DFT results

[r²SCAN with half a core hole] amorphous In-Ga-Zn oxide (In:Ga:Zn = 2:1:1), O atom (neighbours Ga at 1.86 Å (which has 4 O), Zn at 2.04 Å (5 O), In at 2.18 Å (6 O), In at 2.46 Å (6 O)), defect-free, quenched sample 7, 1 eV broadening, energy scale calibrated to ZnO's measured peak (remark: not checked against measurements; a learned potential made the glass): O K-edge XANES peak cross-section (only peak) = 1.42 Mb
[collision-limit rate theory on PW6B95-D3(BJ)//ωB97X-D3(BJ)] ligand-exchange pathway from Zr(CH3)2Cl2 + Al(CH3)3 to Zr(CH3)3Cl + Al(CH3)2Cl in the gas phase (remark: not checked against measurements; no saddle was found, and the real rate may be far lower): log10 rate constant (upper bound, cm3 molecule-1 s-1, 100 °C, high-P limit) = -14.1, log10 rate constant (upper bound, cm3 molecule-1 s-1, 200 °C, high-P limit) = -12.9, log10 rate constant (upper bound, cm3 molecule-1 s-1, 300 °C, high-P limit) = -12.1, log10 rate constant (upper bound, cm3 molecule-1 s-1, 400 °C, high-P limit) = -11.6
[PBEsol on rescaled r²SCAN geometries] ScAl (Pm-3m), free-standing 0.49 nm thick (111) film, 5 atomic layers, both faces Al-terminated (remark: partly reconstructed from the ideal cut; functionals differ widely on its moments): largest local magnetic moment on any atom = 0.00 μ_B
[r2SCAN] S grain boundary diffusion along the Σ9 (114)[1-10] symmetric tilt boundary in fcc Cu (remark: this method missed its lab check): migration energy of the S–vacancy pair on Cu sites along [1-10] = 0.62 eV, migration energy of the S–vacancy pair on Cu sites along [22-1] = 0.87 eV, diffusion barrier of the S interstitial or interstitialcy along [1-10] = 0.35 eV, diffusion barrier of the S interstitial or interstitialcy along [22-1] = 1.25 eV
[PBEsol ΔSCF on r²SCAN+rVV10 geometries] bare, unpassivated (-111) surface of the monoclinic polymorph of HfO2, surface Hf atom (bonded to 6 O, and to Cl of the adsorbate; 1.3 Å below the adsorbate-free surface's top heavy atom; one of 3 alike) beside the adsorbed product of the step SiCl4 → SiCl3* + Cl*, at a coverage of 0.76/nm² (remark: its lab check passed, but had no case like this; the product may have lower forms; less sure for a transition metal in a compound): ΔBE(Hf 4f7/2) vs. the substrate peak = 0.07 eV
[r²SCAN ΔSCF on r²SCAN+rVV10 geometries] Pt(111) (clean surface), Co atom (in C12H9Co2O6; bonded to 4 C; one of 2 alike) of reacted dicobalt hexacarbonyl tert-butylacetylene (split into C12H9Co2O6 (on Pt) and H (on Pt)), at a coverage of 0.94/nm² (remark: not checked against measurements; other products may be lower; less sure for a transition metal in a compound): core-level Co 2p3/2 binding-energy shift (relative to Co bonded to 5 C and Co in gaseous CCTBA, after adding the adsorbate-free surface's work function) = -1.98 eV, initial-state part of the Co 2p3/2 shift (relative to Co bonded to 5 C and Co in gaseous CCTBA, after adding the adsorbate-free surface's work function) = 0.24 eV, final-state (screening) part of the Co 2p3/2 shift (relative to Co bonded to 5 C and Co in gaseous CCTBA, after adding the adsorbate-free surface's work function) = -2.22 eV
[r²SCAN+rVV10] polar orthorhombic ZrO2 (space group Pca2_1) with 3.12% of the cations replaced by La and 1.56% of the anions replaced by Cl, stress-free, one SQS (Zr31LaO63Cl), homogeneous switching, polar layers become spacers and spacers become polar (remark: not checked against measurements): energy of the switched state relative to the initial state, with the dopant sites unchanged = 32.2 meV per formula unit, spontaneous polarization Ps (half the switched charge along c) = 48.5 μC/cm²
[r²SCAN+rVV10] Ru(0001)-(1×1)-H with H in all fcc hollows, C atom (bonded to 3 H and N) of intact adsorbed MeNH2, at a coverage of 0.99/nm²: interatomic distance between bonded C and H atoms = 1.09 Å, interatomic distance between bonded C and N atoms = 1.47 Å, height along the surface normal, measured from the adsorbate-free slab's topmost heavy atom = 3.3 Å